Relaxed structures from a DFT study of Ni(dmap)2 adsorbed on Ni/Si-terminated NiSi(111) precovered with 1.3 dmap per nm²

They can include metastable forms and reference structures, such as a clean host or a free molecule. Learned potentials proposed many of the starting structures, and made any amorphous part.

A slab (C10H24N2Ni56O2Si64), relaxed in rev-vdW-DF2 with the first 68 atoms held:
158
Lattice="12.7812 0 0 -2.3901 12.0786 0 0 0 30" pbc="T T F"
Si 12.391 1.375 6
Si 5.402 4.395 6
Si 11.195 7.415 6
Si 4.207 10.434 6
Ni 7.761 0.351 6.214
Ni 0.773 3.371 6.214
Ni 6.566 6.391 6.214
Ni -0.422 9.41 6.214
Si 2.795 2.331 6.349
Si 8.588 5.351 6.349
Si 1.6 8.37 6.349
Si 7.393 11.39 6.349
Si 8.068 2.721 6.425
Si 1.08 5.741 6.425
Si 6.873 8.76 6.425
Si -0.115 11.78 6.425
Ni 10.09 1.681 6.56
Ni 3.102 4.701 6.56
Ni 8.895 7.721 6.56
Ni 1.907 10.74 6.56
Si 5.46 0.657 6.774
Si 11.253 3.677 6.774
Si 4.265 6.697 6.774
Si 10.058 9.716 6.774
Ni 4.741 2.824 7.511
Ni 10.534 5.844 7.511
Ni 3.546 8.863 7.511
Ni 9.339 11.883 7.511
Ni 1.213 1.257 7.78
Ni 7.007 4.277 7.78
Ni 0.018 7.296 7.78
Ni 5.811 10.316 7.78
Si 7.483 0.404 8.517
Si 0.494 3.424 8.517
Si 6.288 6.443 8.517
Si -0.701 9.463 8.517
Ni 8.646 2.4 8.731
Ni 1.658 5.42 8.731
Ni 7.451 8.439 8.731
Ni 0.463 11.459 8.731
Si 10.668 1.36 8.866
Si 3.16 1.75 8.942
Si 3.68 4.379 8.866
Si 8.953 4.77 8.942
Si 9.473 7.399 8.866
Si 1.965 7.789 8.942
Si 2.485 10.419 8.866
Si 7.758 10.809 8.942
Ni 5.182 0.71 9.077
Ni 10.975 3.73 9.077
Ni 3.987 6.749 9.077
Ni 9.78 9.769 9.077
Si 6.345 2.706 9.291
Si -0.643 5.725 9.291
Si 5.15 8.745 9.291
Si -1.838 11.765 9.291
Ni -0.167 1.853 10.028
Ni 5.627 4.873 10.028
Ni -1.362 7.892 10.028
Ni 4.432 10.912 10.028
Ni 9.087 0.286 10.296
Ni 2.099 3.305 10.296
Ni 7.892 6.325 10.296
Ni 0.903 9.345 10.296
Si 8.368 2.453 11.033
Si 1.38 5.472 11.033
Si 7.173 8.492 11.033
Si 0.185 11.512 11.033
Ni 3.719 1.423 11.218
Ni 8.339 10.476 11.194
Ni 9.516 4.469 11.268
Ni 2.547 7.496 11.259
Si 5.744 0.383 11.414
Si 11.529 3.378 11.417
Si 4.577 6.413 11.425
Si 9.827 6.841 11.441
Si 10.367 9.439 11.431
Si 2.844 9.868 11.418
Si 11.014 0.763 11.519
Ni 6.044 2.733 11.544
Si 4.028 3.79 11.495
Ni -2.133 11.79 11.541
Ni -0.934 5.76 11.579
Ni 4.874 8.792 11.569
Si 1.428 1.732 11.809
Si 7.216 4.739 11.768
Si 0.252 7.757 11.753
Si 6.06 10.794 11.776
Ni 0.702 3.923 12.547
Ni 6.511 6.958 12.601
Ni 7.616 0.895 12.697
Ni 2.957 5.361 12.845
Ni -0.562 9.977 12.785
Ni 1.767 11.405 12.845
Ni 9.919 2.323 12.871
Ni 8.768 8.383 12.866
Si 3.438 1.413 13.604
Si 9.155 4.376 13.637
Ni 10.324 6.452 13.649
Si 2.181 7.386 13.633
Ni 3.332 9.461 13.594
Si 8.043 10.465 13.564
Ni 4.571 3.507 13.728
Ni 11.535 0.499 13.766
Si -1.565 11.7 13.826
Si 6.616 2.557 13.852
Ni -0.127 7.624 13.927
Si 5.273 8.415 13.921
Ni 5.669 10.658 13.947
Ni 1.086 1.798 14.028
Si 11.867 2.882 14.014
Ni 6.841 4.767 13.964
Si -0.524 5.368 13.953
Si 4.878 5.902 14.022
Si 10.665 8.739 14.073
Si 3.653 11.73 14.118
Si 1.193 9.603 14.241
Si 9.302 0.493 14.312
Si 2.356 3.633 14.279
Si 8.167 6.618 14.262
O 5.634 0.108 15.697
O 10.468 9.328 15.666
H 8.411 9.289 15.786
H 3.297 9.38 16.188
H 0.766 11.966 16.2
N 1.255 9.9 16.308
N 8.121 6.821 16.379
C 9.294 9.1 16.435
H -0.626 10.852 16.399
H 6.012 6.739 16.497
H 6.687 8.393 16.471
H -0.315 8.489 16.529
H 7.44 4.819 16.568
H 9.218 5.014 16.585
H 10.184 7.132 16.584
H 1.336 7.808 16.68
C 0.408 11.059 16.702
C 2.67 10.035 16.818
H 5.319 10.686 16.766
C 8.268 5.444 16.93
C 6.831 7.377 16.861
C 9.26 7.634 16.909
C 0.693 8.663 16.925
C 3.283 11.438 16.902
H 9.31 11.123 17.174
C 4.708 11.306 17.441
H 7.565 0.22 17.492
C 9.273 10.101 17.579
H 2.695 12.035 17.624
H 2.675 9.635 17.848
H 0.447 11.19 17.797
H 8.255 5.497 18.032
H 6.829 7.393 17.965
H 9.202 7.582 18.013
H 0.651 8.799 18.019
H 8.353 9.992 18.174
H 10.138 9.95 18.246
H 4.709 10.859 18.449

A slab (C10H24N2Ni56O2Si64), relaxed in rev-vdW-DF2 with the first 68 atoms held:
158
Lattice="12.7812 0 0 -2.3901 12.0786 0 0 0 30" pbc="T T F"
Si 12.391 1.375 6
Si 5.402 4.395 6
Si 11.195 7.415 6
Si 4.207 10.434 6
Ni 7.761 0.351 6.214
Ni 0.773 3.371 6.214
Ni 6.566 6.391 6.214
Ni -0.422 9.41 6.214
Si 2.795 2.331 6.349
Si 8.588 5.351 6.349
Si 1.6 8.37 6.349
Si 7.393 11.39 6.349
Si 8.068 2.721 6.425
Si 1.08 5.741 6.425
Si 6.873 8.76 6.425
Si -0.115 11.78 6.425
Ni 10.09 1.681 6.56
Ni 3.102 4.701 6.56
Ni 8.895 7.721 6.56
Ni 1.907 10.74 6.56
Si 5.46 0.657 6.774
Si 11.253 3.677 6.774
Si 4.265 6.697 6.774
Si 10.058 9.716 6.774
Ni 4.741 2.824 7.511
Ni 10.534 5.844 7.511
Ni 3.546 8.863 7.511
Ni 9.339 11.883 7.511
Ni 1.213 1.257 7.78
Ni 7.007 4.277 7.78
Ni 0.018 7.296 7.78
Ni 5.811 10.316 7.78
Si 7.483 0.404 8.517
Si 0.494 3.424 8.517
Si 6.288 6.443 8.517
Si -0.701 9.463 8.517
Ni 8.646 2.4 8.731
Ni 1.658 5.42 8.731
Ni 7.451 8.439 8.731
Ni 0.463 11.459 8.731
Si 10.668 1.36 8.866
Si 3.16 1.75 8.942
Si 3.68 4.379 8.866
Si 8.953 4.77 8.942
Si 9.473 7.399 8.866
Si 1.965 7.789 8.942
Si 2.485 10.419 8.866
Si 7.758 10.809 8.942
Ni 5.182 0.71 9.077
Ni 10.975 3.73 9.077
Ni 3.987 6.749 9.077
Ni 9.78 9.769 9.077
Si 6.345 2.706 9.291
Si -0.643 5.725 9.291
Si 5.15 8.745 9.291
Si -1.838 11.765 9.291
Ni -0.167 1.853 10.028
Ni 5.627 4.873 10.028
Ni -1.362 7.892 10.028
Ni 4.432 10.912 10.028
Ni 9.087 0.286 10.296
Ni 2.099 3.305 10.296
Ni 7.892 6.325 10.296
Ni 0.903 9.345 10.296
Si 8.368 2.453 11.033
Si 1.38 5.472 11.033
Si 7.173 8.492 11.033
Si 0.185 11.512 11.033
Ni 3.719 1.423 11.218
Ni 8.34 10.476 11.194
Ni 9.516 4.469 11.268
Ni 2.548 7.496 11.259
Si 5.744 0.382 11.415
Si 11.53 3.378 11.418
Si 4.577 6.413 11.425
Si 9.827 6.841 11.44
Si 10.368 9.439 11.431
Si 2.844 9.869 11.418
Si 11.014 0.763 11.519
Ni 6.043 2.733 11.544
Si 4.028 3.789 11.495
Ni -2.133 11.79 11.542
Ni -0.934 5.76 11.579
Ni 4.874 8.792 11.569
Si 1.428 1.732 11.809
Si 7.216 4.738 11.768
Si 0.253 7.756 11.752
Si 6.06 10.793 11.776
Ni 0.703 3.923 12.547
Ni 6.512 6.958 12.601
Ni 7.617 0.894 12.697
Ni 2.958 5.36 12.845
Ni -0.561 9.976 12.785
Ni 1.767 11.404 12.845
Ni 9.92 2.323 12.871
Ni 8.769 8.383 12.866
Si 3.439 1.412 13.604
Si 9.156 4.375 13.637
Ni 10.325 6.452 13.648
Si 2.183 7.385 13.633
Ni 3.332 9.461 13.594
Si 8.043 10.465 13.564
Ni 4.572 3.507 13.727
Ni 11.535 0.498 13.765
Si -1.563 11.7 13.826
Si 6.617 2.557 13.851
Ni -0.126 7.623 13.927
Si 5.273 8.415 13.92
Ni 5.67 10.658 13.947
Ni 1.086 1.798 14.028
Si 11.867 2.881 14.014
Ni 6.841 4.767 13.964
Si -0.524 5.367 13.953
Si 4.878 5.902 14.023
Si 10.667 8.737 14.072
Si 3.653 11.729 14.118
Si 1.194 9.602 14.242
Si 9.303 0.493 14.311
Si 2.357 3.632 14.278
Si 8.168 6.617 14.262
O 5.632 0.109 15.697
O 10.473 9.327 15.665
H 8.417 9.293 15.791
H 3.3 9.383 16.191
H 0.765 11.964 16.202
N 1.257 9.9 16.31
N 8.126 6.821 16.378
C 9.301 9.1 16.437
H -0.625 10.847 16.4
H 6.017 6.741 16.494
H 6.692 8.393 16.47
H -0.309 8.484 16.531
H 7.441 4.821 16.569
H 9.22 5.012 16.583
H 10.189 7.131 16.584
H 1.344 7.808 16.683
C 0.408 11.057 16.703
C 2.673 10.037 16.82
H 5.324 10.701 16.762
C 8.271 5.445 16.93
C 6.836 7.377 16.859
C 9.265 7.633 16.909
C 0.698 8.661 16.927
C 3.283 11.441 16.903
H 9.328 11.121 17.181
C 4.709 11.312 17.442
H 7.56 0.229 17.5
C 9.286 10.099 17.583
H 2.695 12.038 17.624
H 2.678 9.637 17.849
H 0.446 11.187 17.799
H 8.26 5.497 18.031
H 6.834 7.393 17.963
H 9.206 7.582 18.013
H 0.655 8.797 18.022
H 10.15 9.942 18.25
H 8.364 9.993 18.177
H 4.712 10.859 18.446

A slab (C10H24N2Ni56O2Si64), relaxed in rev-vdW-DF2 with the first 68 atoms held:
158
Lattice="12.7812 0 0 -2.3901 12.0786 0 0 0 30" pbc="T T F"
Si 12.391 1.375 6
Si 5.402 4.395 6
Si 11.195 7.415 6
Si 4.207 10.434 6
Ni 7.761 0.351 6.214
Ni 0.773 3.371 6.214
Ni 6.566 6.391 6.214
Ni -0.422 9.41 6.214
Si 2.795 2.331 6.349
Si 8.588 5.351 6.349
Si 1.6 8.37 6.349
Si 7.393 11.39 6.349
Si 8.068 2.721 6.425
Si 1.08 5.741 6.425
Si 6.873 8.76 6.425
Si -0.115 11.78 6.425
Ni 10.09 1.681 6.56
Ni 3.102 4.701 6.56
Ni 8.895 7.721 6.56
Ni 1.907 10.74 6.56
Si 5.46 0.657 6.774
Si 11.253 3.677 6.774
Si 4.265 6.697 6.774
Si 10.058 9.716 6.774
Ni 4.741 2.824 7.511
Ni 10.534 5.844 7.511
Ni 3.546 8.863 7.511
Ni 9.339 11.883 7.511
Ni 1.213 1.257 7.78
Ni 7.007 4.277 7.78
Ni 0.018 7.296 7.78
Ni 5.811 10.316 7.78
Si 7.483 0.404 8.517
Si 0.494 3.424 8.517
Si 6.288 6.443 8.517
Si -0.701 9.463 8.517
Ni 8.646 2.4 8.731
Ni 1.658 5.42 8.731
Ni 7.451 8.439 8.731
Ni 0.463 11.459 8.731
Si 10.668 1.36 8.866
Si 3.16 1.75 8.942
Si 3.68 4.379 8.866
Si 8.953 4.77 8.942
Si 9.473 7.399 8.866
Si 1.965 7.789 8.942
Si 2.485 10.419 8.866
Si 7.758 10.809 8.942
Ni 5.182 0.71 9.077
Ni 10.975 3.73 9.077
Ni 3.987 6.749 9.077
Ni 9.78 9.769 9.077
Si 6.345 2.706 9.291
Si -0.643 5.725 9.291
Si 5.15 8.745 9.291
Si -1.838 11.765 9.291
Ni -0.167 1.853 10.028
Ni 5.627 4.873 10.028
Ni -1.362 7.892 10.028
Ni 4.432 10.912 10.028
Ni 9.087 0.286 10.296
Ni 2.099 3.305 10.296
Ni 7.892 6.325 10.296
Ni 0.903 9.345 10.296
Si 8.368 2.453 11.033
Si 1.38 5.472 11.033
Si 7.173 8.492 11.033
Si 0.185 11.512 11.033
Ni 9.535 4.444 11.213
Ni 2.542 7.488 11.24
Ni 8.325 10.481 11.22
Ni 3.719 1.452 11.276
Si 5.736 0.37 11.409
Si 11.568 3.391 11.421
Si 4.037 3.82 11.425
Si 4.556 6.425 11.416
Si 10.343 9.428 11.425
Si 11.021 0.766 11.491
Si 9.82 6.827 11.464
Si 2.842 9.85 11.478
Ni -2.137 11.779 11.542
Ni 6.064 2.742 11.569
Ni -0.925 5.772 11.585
Ni 4.853 8.784 11.552
Si 0.261 7.758 11.741
Si 1.415 1.722 11.781
Si 7.243 4.751 11.776
Si 6.046 10.782 11.801
Ni 7.71 0.887 12.523
Ni 0.704 3.948 12.619
Ni 6.417 6.936 12.701
Ni -0.574 9.958 12.743
Ni 9.943 2.331 12.84
Ni 2.985 5.358 12.852
Ni 8.738 8.374 12.865
Ni 1.744 11.383 12.871
Si 3.354 1.355 13.645
Ni 4.553 3.404 13.608
Si 9.199 4.374 13.595
Si 2.213 7.396 13.619
Si 8.052 10.453 13.627
Ni 11.552 0.49 13.727
Ni 10.281 6.466 13.67
Ni 3.345 9.507 13.714
Si -1.562 11.668 13.831
Si 6.498 2.326 13.934
Ni -0.146 7.611 13.899
Si 5.417 8.602 13.857
Ni 1.053 1.788 13.988
Si 11.85 2.88 14.021
Ni 6.868 4.585 13.954
Si -0.591 5.377 13.959
Ni 5.689 10.798 14.01
Si 3.721 11.92 13.956
Si 4.867 5.679 14.126
Si 10.621 8.731 14.099
Si 2.413 3.623 14.25
Si 1.124 9.555 14.246
Si 9.332 0.579 14.27
Si 8.102 6.53 14.279
O 4.45 6.168 15.7
O 10.409 9.196 15.717
H 1.272 11.991 16.099
H 4.521 3.372 16.242
H 2.038 5.978 16.206
H -0.797 7.991 16.3
N 0.986 9.904 16.322
N 2.489 3.925 16.358
H 0.625 4.908 16.428
H -0.848 10.949 16.406
H 2.77 11.049 16.351
H 0.897 2.531 16.56
H 2.7 8.69 16.595
H 2.531 1.841 16.746
C 1.664 5.095 16.736
C -1.371 8.869 16.673
C 1.719 11.154 16.652
H 6.562 4.678 16.765
H 1.141 7.846 16.811
C 3.904 4.042 16.866
C 4.528 5.441 16.919
C -0.408 10.054 16.873
C 1.899 2.708 16.977
C 1.682 8.779 17.003
C 5.962 5.319 17.43
H 6.43 6.313 17.449
H 3.957 6.05 17.646
H 1.661 11.334 17.74
H 1.7 5.249 17.829
H 10.018 7.651 17.774
H 3.912 3.656 17.901
C 10.707 8.485 17.967
H -0.282 10.259 17.953
H 1.841 2.849 18.071
H 1.719 8.978 18.088
H 5.981 4.897 18.448
H 10.121 9.335 18.35
H -1.348 8.178 18.736

A slab (C20H48N4Ni57O4Si64), relaxed in rev-vdW-DF2 with the first 68 atoms held:
197
Lattice="12.7812 0 0 -2.3901 12.0786 0 0 0 30" pbc="T T F"
Si 12.391 1.375 6
Si 5.402 4.395 6
Si 11.195 7.415 6
Si 4.207 10.434 6
Ni 7.761 0.351 6.214
Ni 0.773 3.371 6.214
Ni 6.566 6.391 6.214
Ni -0.422 9.41 6.214
Si 2.795 2.331 6.349
Si 8.588 5.351 6.349
Si 1.6 8.37 6.349
Si 7.393 11.39 6.349
Si 8.068 2.721 6.425
Si 1.08 5.741 6.425
Si 6.873 8.76 6.425
Si -0.115 11.78 6.425
Ni 10.09 1.681 6.56
Ni 3.102 4.701 6.56
Ni 8.895 7.721 6.56
Ni 1.907 10.74 6.56
Si 5.46 0.657 6.774
Si 11.253 3.677 6.774
Si 4.265 6.697 6.774
Si 10.058 9.716 6.774
Ni 4.741 2.824 7.511
Ni 10.534 5.844 7.511
Ni 3.546 8.863 7.511
Ni 9.339 11.883 7.511
Ni 1.213 1.257 7.78
Ni 7.007 4.277 7.78
Ni 0.018 7.296 7.78
Ni 5.811 10.316 7.78
Si 7.483 0.404 8.517
Si 0.494 3.424 8.517
Si 6.288 6.443 8.517
Si -0.701 9.463 8.517
Ni 8.646 2.4 8.731
Ni 1.658 5.42 8.731
Ni 7.451 8.439 8.731
Ni 0.463 11.459 8.731
Si 10.668 1.36 8.866
Si 3.16 1.75 8.942
Si 3.68 4.379 8.866
Si 8.953 4.77 8.942
Si 9.473 7.399 8.866
Si 1.965 7.789 8.942
Si 2.485 10.419 8.866
Si 7.758 10.809 8.942
Ni 5.182 0.71 9.077
Ni 10.975 3.73 9.077
Ni 3.987 6.749 9.077
Ni 9.78 9.769 9.077
Si 6.345 2.706 9.291
Si -0.643 5.725 9.291
Si 5.15 8.745 9.291
Si -1.838 11.765 9.291
Ni -0.167 1.853 10.028
Ni 5.627 4.873 10.028
Ni -1.362 7.892 10.028
Ni 4.432 10.912 10.028
Ni 9.087 0.286 10.296
Ni 2.099 3.305 10.296
Ni 7.892 6.325 10.296
Ni 0.903 9.345 10.296
Si 8.368 2.453 11.033
Si 1.38 5.472 11.033
Si 7.173 8.492 11.033
Si 0.185 11.512 11.033
Ni 9.539 4.458 11.248
Ni 2.524 7.476 11.248
Ni 3.735 1.446 11.283
Ni 8.302 10.496 11.274
Si 5.75 0.382 11.406
Si 4.533 6.397 11.404
Si 10.329 9.436 11.401
Si 2.829 9.852 11.432
Si 11.008 0.797 11.475
Si 11.536 3.374 11.451
Si 4.04 3.8 11.466
Ni -0.945 5.741 11.535
Si 9.833 6.827 11.452
Ni 4.853 8.765 11.545
Ni 6.052 2.754 11.554
Ni -2.139 11.815 11.576
Si 7.268 4.712 11.706
Si 1.444 1.723 11.761
Si 0.224 7.768 11.792
Si 6.006 10.79 11.909
Ni 6.516 6.885 12.52
Ni 7.634 0.943 12.581
Ni -0.521 9.963 12.551
Ni 0.618 3.91 12.745
Ni 2.928 5.319 12.844
Ni 9.949 2.325 12.913
Ni 8.759 8.362 12.852
Ni 1.782 11.379 12.871
Si 9.194 4.377 13.641
Si 2.141 7.368 13.621
Ni 3.304 9.429 13.617
Ni 11.454 0.415 13.724
Si 3.405 1.337 13.668
Ni 4.548 3.404 13.708
Ni 10.315 6.491 13.671
Si 8.046 10.379 13.663
Ni 6.841 4.62 13.843
Si -0.423 5.598 13.806
Si 5.152 8.194 13.842
Ni 1.05 1.584 13.938
Si 4.916 5.766 13.928
Si -1.752 11.424 13.887
Ni -0.175 7.788 13.996
Si 3.806 11.751 13.977
Si 6.557 2.389 14.064
Si 10.631 8.896 14.114
Si 9.209 0.454 14.189
Si 11.831 2.693 14.186
Si 2.333 3.535 14.235
Si 8.086 6.561 14.21
Si 1.115 9.614 14.218
Ni 5.705 10.39 14.181
O 6.968 1.962 15.75
O 11.591 3.239 15.8
Ni 7.529 0.118 15.945
O 7.832 6.823 15.86
H 0.42 5.095 16.14
H 2.573 6.079 16.104
H 7.708 3.836 16.192
H 4.044 5.069 16.237
H 9.857 6.685 16.219
H 3.057 9.977 16.22
N 2.214 3.993 16.26
O 5.608 10.415 16.335
H 1.803 11.942 16.305
H 4.581 7.741 16.43
H 8.346 9.111 16.419
H 9.528 2.455 16.516
H 9.709 11.064 16.471
H 0.341 2.147 16.646
H 3.847 2.721 16.633
C 3.015 5.201 16.595
N 10.431 9.093 16.619
H 2.266 1.92 16.726
C 7.452 2.906 16.738
C 8.945 7.054 16.73
H -1.309 10.923 16.67
H 10.539 0.54 16.752
C -0.179 3.115 16.796
C 0.828 4.276 16.756
H -1.215 7.326 16.933
C 2.812 2.837 16.977
C 9.107 8.561 16.999
H -0.296 8.836 16.961
C 10.504 10.508 16.984
H 6.21 8.011 17.066
C 8.759 2.35 17.295
H 5.634 3.924 17.264
C 5.147 8.209 17.251
C -1.245 8.372 17.263
C 4.866 9.706 17.327
C 3.357 9.963 17.281
C 1.708 11.731 17.381
H 0.869 11.011 17.526
C 9.971 0.235 17.642
H 7.396 11.231 17.576
N 8.67 0.922 17.66
C 6.343 3.228 17.732
H 3.015 5.341 17.69
H 0.959 4.67 17.779
H 8.691 5.183 17.781
H 2.81 9.11 17.752
H 3.835 0.583 17.906
N 2.964 11.225 17.915
H 5.796 2.322 18.029
C 8.737 6.255 18.009
H 2.785 3.022 18.065
H 8.93 8.782 18.076
H 10.396 10.634 18.083
H 9.075 2.962 18.164
C 11.948 3.132 18.175
H 4.849 7.723 18.197
H 11.223 2.325 18.282
H 11.43 4.092 18.336
H 5.239 10.059 18.315
H -1.344 8.414 18.368
H 7.796 6.552 18.5
H 10.562 0.451 18.554
H 6.75 3.713 18.633
H 9.567 6.428 18.712
C 8.068 0.744 18.988
H 7.018 1.044 18.986
H -0.067 3.014 18.957
H 5.733 11.765 19.27
C 2.848 11.058 19.357
H 2.014 10.366 19.622
H 8.623 1.339 19.744
H 3.774 10.643 19.777
H 2.653 12.028 19.84

A slab (C20H48N4Ni57O4Si64, net moment 0.9 μB), relaxed in rev-vdW-DF2 with the first 68 atoms held:
197
Lattice="12.7812 0 0 -2.3901 12.0786 0 0 0 30" pbc="T T F"
Si 12.391 1.375 6
Si 5.402 4.395 6
Si 11.195 7.415 6
Si 4.207 10.434 6
Ni 7.761 0.351 6.214
Ni 0.773 3.371 6.214
Ni 6.566 6.391 6.214
Ni -0.422 9.41 6.214
Si 2.795 2.331 6.349
Si 8.588 5.351 6.349
Si 1.6 8.37 6.349
Si 7.393 11.39 6.349
Si 8.068 2.721 6.425
Si 1.08 5.741 6.425
Si 6.873 8.76 6.425
Si -0.115 11.78 6.425
Ni 10.09 1.681 6.56
Ni 3.102 4.701 6.56
Ni 8.895 7.721 6.56
Ni 1.907 10.74 6.56
Si 5.46 0.657 6.774
Si 11.253 3.677 6.774
Si 4.265 6.697 6.774
Si 10.058 9.716 6.774
Ni 4.741 2.824 7.511
Ni 10.534 5.844 7.511
Ni 3.546 8.863 7.511
Ni 9.339 11.883 7.511
Ni 1.213 1.257 7.78
Ni 7.007 4.277 7.78
Ni 0.018 7.296 7.78
Ni 5.811 10.316 7.78
Si 7.483 0.404 8.517
Si 0.494 3.424 8.517
Si 6.288 6.443 8.517
Si -0.701 9.463 8.517
Ni 8.646 2.4 8.731
Ni 1.658 5.42 8.731
Ni 7.451 8.439 8.731
Ni 0.463 11.459 8.731
Si 10.668 1.36 8.866
Si 3.16 1.75 8.942
Si 3.68 4.379 8.866
Si 8.953 4.77 8.942
Si 9.473 7.399 8.866
Si 1.965 7.789 8.942
Si 2.485 10.419 8.866
Si 7.758 10.809 8.942
Ni 5.182 0.71 9.077
Ni 10.975 3.73 9.077
Ni 3.987 6.749 9.077
Ni 9.78 9.769 9.077
Si 6.345 2.706 9.291
Si -0.643 5.725 9.291
Si 5.15 8.745 9.291
Si -1.838 11.765 9.291
Ni -0.167 1.853 10.028
Ni 5.627 4.873 10.028
Ni -1.362 7.892 10.028
Ni 4.432 10.912 10.028
Ni 9.087 0.286 10.296
Ni 2.099 3.305 10.296
Ni 7.892 6.325 10.296
Ni 0.903 9.345 10.296
Si 8.368 2.453 11.033
Si 1.38 5.472 11.033
Si 7.173 8.492 11.033
Si 0.185 11.512 11.033
Ni 8.303 10.515 11.197
Ni 3.734 1.437 11.273
Ni 9.511 4.47 11.263
Ni 2.537 7.459 11.271
Si 5.724 0.349 11.424
Si 11.519 3.375 11.434
Si 4.043 3.807 11.448
Si 4.551 6.377 11.43
Si 10.276 9.419 11.444
Si 2.837 9.834 11.424
Si 11.035 0.778 11.455
Ni 6.042 2.717 11.53
Si 9.797 6.853 11.483
Ni -0.952 5.756 11.572
Ni 4.874 8.746 11.589
Ni -2.141 11.785 11.556
Si 1.444 1.697 11.742
Si 6.043 10.762 11.711
Si 7.22 4.728 11.762
Si 0.237 7.754 11.781
Ni -0.522 9.916 12.532
Ni 7.624 0.85 12.608
Ni 0.688 3.88 12.587
Ni 6.521 6.911 12.579
Ni 9.904 2.269 12.844
Ni 2.946 5.264 12.89
Ni 8.648 8.425 12.945
Ni 1.821 11.314 12.916
Si 3.359 1.24 13.642
Ni 4.546 3.313 13.64
Si 9.105 4.345 13.624
Si 2.095 7.264 13.643
Ni 3.26 9.339 13.614
Ni 11.495 0.408 13.689
Ni 10.243 6.439 13.656
Si 6.645 2.483 13.797
Si 4.925 7.931 13.834
Ni 5.855 10.057 13.81
Ni 1.015 1.577 13.907
Ni 6.783 4.689 13.933
Si -0.615 5.315 13.905
Si -1.71 11.401 13.879
Si 9.261 0.162 13.994
Si 11.846 2.785 13.982
Ni -0.215 7.589 13.973
Si 10.655 8.826 13.999
Si 3.958 11.503 14.023
Si 2.346 3.447 14.216
Si 1.057 9.489 14.238
Si 8.08 6.586 14.349
Si 4.725 5.571 14.379
Si 8.408 10.341 14.357
H 9.279 2.166 15.715
O 4.181 11.992 15.717
O 4.294 5.778 16.012
O 7.921 6.843 16.011
Ni 6.15 11.264 15.969
H 11.125 0.904 16.131
O 8.097 10.398 16.128
H 4.266 2.978 16.199
H 4.685 8.169 16.21
H 1.368 11.394 16.182
N 2.276 3.651 16.342
H 0.53 4.815 16.342
H 2.044 5.767 16.309
H 3.186 9.646 16.328
H 4.263 1.011 16.358
H 10.121 5.354 16.405
H 9.715 7.795 16.42
H 0.504 2.49 16.458
H -1.967 11.474 16.492
H 2.011 1.554 16.61
H 6.356 4.101 16.739
C 1.553 4.886 16.736
C 4.34 0.014 16.804
C 8.975 2.072 16.765
H 7.88 2.168 16.818
C 1.516 2.493 16.887
C 3.671 3.584 16.903
H -0.586 6.651 16.945
C 8.991 7.128 16.93
C 3.407 11.68 16.902
C 10.827 0.522 17.123
C 4.382 4.913 17.128
H 10.525 9.829 17.098
C 5.058 8.372 17.217
C 3.531 10.202 17.216
C 8.776 11.116 17.193
N 9.375 0.757 17.308
H 9.44 2.893 17.341
C 9.687 5.822 17.32
H 6.102 8.054 17.26
C 10.279 10.888 17.254
C 5.826 4.638 17.543
N 4.92 9.805 17.508
H 6.283 0.201 17.696
H 8.912 5.137 17.708
H 6.351 5.587 17.706
H 3.898 0.034 17.814
H 1.511 4.962 17.836
H 11.407 1.079 17.89
H 3.625 3.057 17.872
C -1.009 6.9 17.941
H 4.453 7.773 17.931
H -1.375 7.935 17.88
H 7.894 8.728 17.852
H 1.463 2.585 17.988
H 11.636 4.1 17.976
H 3.878 5.452 17.955
H 2.859 9.927 18.057
H 8.333 10.695 18.115
C 8.431 7.825 18.158
H -2.131 11.189 18.248
N 10.7 6.001 18.362
H 5.862 4.039 18.468
H -0.201 6.878 18.688
H 7.744 7.158 18.703
C 9.084 0.786 18.751
C 11.203 4.712 18.802
H 9.245 8.094 18.845
H 8.008 0.933 18.912
C 5.192 9.996 18.938
H 9.621 1.631 19.229
H 6.25 9.793 19.152
H 4.948 11.016 19.249
H 7.009 11.935 19.235
H 10.381 4.131 19.25
H 4.578 9.296 19.542
H -0.801 4.855 19.569
